Calculated properties

We ran DFT-r2SCAN on CoNi14Pt in Amm2 and found that its Ni–Ni nearest-neighbor distance is 2.44 Å, its first-neighbor distance r(Co–Ni) is 2.48 Å and its first-neighbor distance r(Co–Pt) is 2.49 Å.
We ran r²SCAN+rVV10 on C₁₃H₁₂N₄O₉S in P1̄, no. 2 and found that its first-neighbor distance r(O–S) is 1.44 Å.
When PbFe2(SeO3)4 in P1 is calculated with r²SCAN+U, the first-neighbor distance r(Se–O) is 1.68 Å, the first-neighbor distance r(Fe–O) is 1.98 Å and the first-neighbor distance r(Pb–O) is 2.53 Å.
When BaTi₁₁O₂₀ in P1̄, no. 2 is calculated with r²SCAN+U, the first-neighbor distance r(Ti–O) is 1.84 Å and the first-neighbor distance r(Ba–O) is 2.68 Å.
When CuZn₃W₄O₁₆ in P2, no. 3 is calculated with DFT-r2SCAN, the first-neighbor distance r(W–O) is 1.79 Å, the first-neighbor distance r(Cu–O) is 1.96 Å and the first-neighbor distance r(Zn–O) is 2.02 Å.
We ran DFT-r2SCAN on CsLiWO₄ in Cc, no. 9 and found that its first-neighbor distance r(W–O) is 1.78 Å, its first-neighbor distance r(Li–O) is 1.90 Å and its first-neighbor distance r(Cs–O) is 3.15 Å.
We ran DFT-r2SCAN on Li₃Rh₂Ga₃ in R3m, no. 160 and found that its first-neighbor distance r(Li–Ga) is 2.50 Å, its first-neighbor distance r(Rh–Ga) is 2.53 Å and its Li–Li nearest-neighbor distance is 2.57 Å.
When RbNaPtP₂ in Cmcm, no. 63 is calculated with DFT-r2SCAN, the P–P nearest-neighbor distance is 2.18 Å, the first-neighbor distance r(Pt–P) is 2.40 Å, the first-neighbor distance r(Na–P) is 2.97 Å and the first-neighbor distance r(Rb–P) is 3.45 Å.
When Pa₂AmO₇ in R3̄m, no. 166 is calculated with DFT-r2SCAN, the first-neighbor distance r(Pa–O) is 2.09 Å and the first-neighbor distance r(Am–O) is 2.25 Å.
We ran DFT-r2SCAN on Y₂Ag₅Zn₁₂ in R3̄m, no. 166 and found that its Zn–Zn nearest-neighbor distance is 2.54 Å, its first-neighbor distance r(Ag–Zn) is 2.61 Å, its Ag–Ag nearest-neighbor distance is 2.73 Å and its first-neighbor distance r(Y–Ag) is 3.15 Å.
We ran DFT-r2SCAN on Ag₅As in Amm2, no. 38 and found that its Ag–Ag nearest-neighbor distance is 2.89 Å and its first-neighbor distance r(Ag–As) is 2.90 Å.
We ran DFT-r2SCAN on BaMg₂Ag₄Zn in R3̄m, no. 166 and found that its first-neighbor distance r(Ag–Zn) is 2.58 Å, its first-neighbor distance r(Mg–Ag) is 2.78 Å and its first-neighbor distance r(Ba–Ag) is 3.52 Å.
We ran DFT-r2SCAN on Au5In4 in C2/m and found that its Au–Au nearest-neighbor distance is 2.71 Å and its first-neighbor distance r(Au–In) is 2.77 Å.
When La₁₇Al₄V₉N₃₃ in F4̄3m, no. 216 is calculated with DFT-r2SCAN, the first-neighbor distance r(V–N) is 1.73 Å, the first-neighbor distance r(Al–N) is 1.88 Å and the first-neighbor distance r(La–N) is 2.56 Å.
When Mg6Ir in Cmcm is calculated with DFT-r2SCAN, the first-neighbor distance r(Mg–Ir) is 2.68 Å.
When CsBeMnS₃ in Cmcm, no. 63 is calculated with DFT-r2SCAN, the first-neighbor distance r(Be–S) is 2.12 Å, the first-neighbor distance r(Mn–S) is 2.40 Å and the first-neighbor distance r(Cs–S) is 3.39 Å.
When NdAuPb in P6₃/mmc, no. 194 is calculated with DFT-r2SCAN, the first-neighbor distance r(Au–Pb) is 2.78 Å and the first-neighbor distance r(Nd–Pb) is 3.41 Å.
We ran DFT-r2SCAN on La₃TiAl₈ in R3m, no. 160 and found that its Al–Al nearest-neighbor distance is 2.76 Å, its first-neighbor distance r(La–Al) is 3.22 Å and its first-neighbor distance r(Ti–Al) is 3.23 Å.
When YFe5P3 in Pnma is calculated with DFT-r2SCAN, the first-neighbor distance r(Fe–P) is 2.27 Å and the first-neighbor distance r(Y–P) is 2.82 Å.
When Mn₂₂GeC₆ in P1̄, no. 2 is calculated with DFT-r2SCAN, the first-neighbor distance r(Mn–C) is 2.02 Å, the Mn–Mn nearest-neighbor distance is 2.35 Å and the first-neighbor distance r(Mn–Ge) is 2.56 Å.
We ran r²SCAN+rVV10 on NaSeBr₄ in P1̄, no. 2 and found that its first-neighbor distance r(Se–Br) is 2.53 Å and its first-neighbor distance r(Na–Br) is 2.91 Å.
We ran DFT-r2SCAN on Pu2NCl3 in Ibam and found that its first-neighbor distance r(Pu–N) is 2.30 Å and its first-neighbor distance r(Pu–Cl) is 2.81 Å.
We ran r²SCAN+U on PbVF₆ in P1̄, no. 2 and found that its first-neighbor distance r(V–F) is 1.83 Å and its first-neighbor distance r(Pb–F) is 2.47 Å.
We ran r²SCAN+rVV10 on Na₃CuSnSe₄ in P2₁/c, no. 14 and found that its first-neighbor distance r(Cu–Se) is 2.40 Å, its first-neighbor distance r(Sn–Se) is 2.53 Å and its first-neighbor distance r(Na–Se) is 2.92 Å.
When KCoO2 in I-42d is calculated with r²SCAN+U, the first-neighbor distance r(Co–O) is 1.85 Å and the first-neighbor distance r(K–O) is 2.74 Å.
When YMgIr in P-62m is calculated with DFT-r2SCAN, the first-neighbor distance r(Mg–Ir) is 2.69 Å and the first-neighbor distance r(Y–Ir) is 2.96 Å.
When FeInUSe₃ in Cmcm, no. 63 is calculated with r²SCAN+rVV10, the first-neighbor distance r(Fe–Se) is 2.43 Å, the first-neighbor distance r(U–Se) is 2.84 Å and the first-neighbor distance r(In–Se) is 3.23 Å.
We ran r²SCAN+U on SrYCoO4 in C2 and found that its first-neighbor distance r(Co–O) is 1.88 Å, its first-neighbor distance r(Y–O) is 2.26 Å and its first-neighbor distance r(Sr–O) is 2.37 Å.
We ran DFT-r2SCAN on CrNi₂ in Cmcm, no. 63 and found that its Ni–Ni nearest-neighbor distance is 2.45 Å and its first-neighbor distance r(Cr–Ni) is 2.46 Å.
We ran DFT-r2SCAN on La2Cu2AsO2Se in P4mm and found that its first-neighbor distance r(La–O) is 2.36 Å, its first-neighbor distance r(Cu–As) is 2.43 Å and its first-neighbor distance r(Cu–Se) is 2.56 Å.
When SrIn₄ in Cmcm, no. 63 is calculated with DFT-r2SCAN, the In–In nearest-neighbor distance is 2.98 Å and the first-neighbor distance r(Sr–In) is 3.42 Å.
We ran DFT-r2SCAN on Ta₂Cu in I4/mmm, no. 139 and found that its Cu–Cu nearest-neighbor distance is 2.77 Å and its Ta–Ta nearest-neighbor distance is 2.77 Å.